DFT results

When monoclinic RuInO4 (P2/c, no. 13) is calculated with HSEsol (remark: not the ground state), the largest single-site spin moment (m_max) is 1.700 Bohr magnetons.
When Pb incorporated on the Cu sublattice in orthorhombic La2Cu2O5 (Pbam, no. 55) (substituted fraction x = 1/8) is calculated with DFT (r2SCAN), the N(E) within ~0.4 eV of E_F is 0.215 states/eV per atom.
We ran r2SCAN+rVV10 on Al incorporated on the Pb sublattice (site 1 of 2) in monoclinic PbCdSe2 (C2/m, no. 12) (substituted fraction x = 1/12) and found that its theoretical widest band gap in the vicinity of the Fermi level is 0.761 eV and its theoretical energy separation between the highest filled and lowest empty states is 0.000 eV.
When Bi incorporated on the vanadium sublattice in hexagonal Ta4VN5 (P-6m2, no. 187) (substituted fraction x = 1/4) is calculated with PBEsol+DMFT, the largest local d moment surviving at long times in the paramagnet is 0.321 Bohr magnetons and the maximum equal-time d-shell moment is 1.768 Bohr magnetons.
We ran DFT (PBEsol) on a neutral Zr vacancy in tetragonal Y3ZrRh4 (P4/mmm, no. 123) (32-atom supercell, elemental reference states) and found that its energy of formation is 3.40 eV.
We ran PET-OMAD-S (machine-learned potential) on monoclinic ordered Hg0.4Zn0.6Se0.4S0.4Te0.2 (Pm, no. 6) and found that its average volume per atom is 24.6 Å^3/atom.
When rhombohedral NiGaO3 (R-3, no. 148) is calculated with DFT (PBEsol), the lattice constant a is 4.945 Å, the c lattice constant is 13.21 Å, the volumetric mass density is 6.283 g/cc, the average nearest-neighbour interatomic distance is 1.925 Å and the shortest interatomic distance d_min is 1.922 Å.
We ran HSE12 on monoclinic nickel pyrovanadate (C2/m, no. 12) and found that its largest single-site spin moment (m_max) is 1.762 Bohr magnetons.
We ran DFT (PBEsol) on Ta2NbW2Mo4 (C2/m) and found that its N(E) within ~0.2 eV of E_F is 0.439 states/eV per atom.
We ran SG4 on monoclinic Sc2CrC2 (C2/m, no. 12) and found that its N(E) within ~0.4 eV of E_F is 0.618 states/eV per atom.
We ran DFT (LDA) on V substituting for Rh in Rh (Fm-3m) (12.5% V) and found that its N(E) within ~0.4 eV of E_F is 1.028 states/eV per atom.
We ran DFT (PBEsol) on the (10-10) face of trigonal MnNi3Ga2 (P-3m1, no. 164) (film thickness 3.5 Å) and found that its workfunction is 4.56 eV.
We ran DFT (PBEsol) on orthorhombic MoAl2 (Cmcm, no. 63) and found that its E_form is -0.28 eV atom⁻¹.
When Mg substituting for In (site 4 of 6) in In6GaPAs6 (Imm2) (1 in 12) is calculated with r2SCAN+D3(BJ) (remark: doubtful), the net μ_spin per cell is 0.340 Bohr magnetons and the largest single-site spin moment (m_max) is 0.042 Bohr magnetons.
Measurements on undoped Cu2ZnSiTe4 (stannite, I-42m) find a band gap of 1.47 eV (300 K, direct). We ran TPSSh on Co substituting for Zn in stannite Cu2ZnSiTe4 (I-42m) (1 in 4) and found that its theoretical widest band gap in the vicinity of the Fermi level is 0.656 eV, its theoretical energy separation between the highest filled and lowest empty states is 0.656 eV, its net μ_spin per cell is 3 Bohr magnetons and its largest single-site spin moment (m_max) is 2.305 Bohr magnetons.
When the (100) face of tetragonal YNbAsO (P4/nmm, no. 129) (film thickness 7.9 Å) is calculated with DFT (PBEsol), the workfunction is 3.76 eV.
When a neutral Ba vacancy (site 1 of 2) in trigonal Ba3NbFe2O9 (P-3m1, no. 164) (simulation box of 30 atoms) is calculated with r2SCAN+rVV10 (remark: doubtful: the average over energy may be far from the value at the Fermi level itself, and can even change the other way), the N(E) within ~0.4 eV of E_F is 0.189 states/eV per atom and the spin polarization near E_F is 15.52 %.
We ran DFT (r2SCAN) on tetragonal Hf2MnIr2PtAl2 (P-4m2, no. 115) and found that its average volume per atom is 15.3 Å^3/atom.
We ran PBEsol+SOC on the (11-20) face of trigonal Fe2CoNi3 (P-3m1, no. 164) (film thickness 3.7 Å) and found that its N(E) within ~0.2 eV of E_F is 1.266 states/eV per atom, its largest single-site spin moment (m_max) is 2.890 Bohr magnetons and its largest single-atom μ_orb (magnitude) is 0.109 Bohr magnetons.
When a neutral As vacancy (site 4 of 4) in monoclinic Ga2AlAs2Sb (Pm, no. 6) (24-atom supercell, elemental reference states) is calculated with AM05 (remark: doubtful: it includes the strain energy of another functional's geometry), the energy of formation is 3.24 eV.
When a neutral In vacancy (site 3 of 6) in In6GaTe4Se3 (Cm) (42-atom cell, from the pure elements) is calculated with MS-PBEl (remark: doubtful: it includes the strain energy of another functional's geometry), the energy of formation is 0.04 eV.
We ran DFT (r2SCAN) on Au incorporated on the Rh sublattice in tetragonal CaRh2P2 (I4/mmm, no. 139) (substituted fraction x = 1/10) and found that its lattice constant a is 4.038 Å, its c lattice constant is 9.713 Å, its ⟨d⟩ from the doped site to its 4 NNs is 2.544 Å and its atomic volume change ΔΩ/Ω_0 is 1.626 %.
When monoclinic Sc5CO5 (C2/m, no. 12) is calculated with AM05 (remark: doubtful: it includes the strain energy of another functional's geometry), the E_form is -2.93 eV atom⁻¹.
We ran hybrid DFT (HSE06) on Mo incorporated on the Hf sublattice in tetragonal ScHfP2 (I4_1/amd, no. 141) (substituted fraction x = 1/8) and found that its substitution energy E_sub is 3.03 eV.
We ran hybrid DFT (HSE06) on Si incorporated on the P sublattice (site 6 of 7) in monoclinic ordered Ga0.5Al0.5P0.875As0.125 (Cm, no. 8) (substituted fraction x = 1/21) (remark: doubtful: the cell isn't fully relaxed) and found that its substitution energy E_sub is 2.93 eV.
We ran optB88-vdW on neutral antisite Al on the Rh sublattice (site 1 of 2) in cubic Ti6Rh7Al16 (Fm-3m, no. 225) (simulation box of 29 atoms) and found that its N(E) within ~0.4 eV of E_F is 0.395 states/eV per atom.
We ran GW (G₀W₀@r2SCAN) on BaSrLa2Cu2S6 (Amm2) and found that its theoretical bandgap energy is 2.12 eV.
We ran r2SCAN+SOC on a neutral P vacancy in tetragonal BaRuRhP2 (I-4m2, no. 119) (simulation box of 25 atoms) and found that its N(E) within ~0.4 eV of E_F is 0.338 states/eV per atom.
When the (100) surface of Ca2HfO4 (Pbam) (5.7 Å film) is calculated with DFT (r2SCAN), the theoretical bandgap energy is 2.29 eV.
We ran hybrid DFT (HSE06) on a (001)-oriented slab of VCuAl (thickness ≈ 8 Å) and found that its theoretical bandgap energy is 0.00 eV.
We ran DFT (PBEsol) on monoclinic Co2Pd2PtMn4 (C2/m, no. 12) and found that its E_form is 0.07 eV atom⁻¹.
When Al incorporated on the Ga sublattice in hexagonal YCu3Ga2 (P6/mmm, no. 191) (substituted fraction x = 1/12) is calculated with DFT (r2SCAN), the N(E) within ~0.4 eV of E_F is 0.426 states/eV per atom.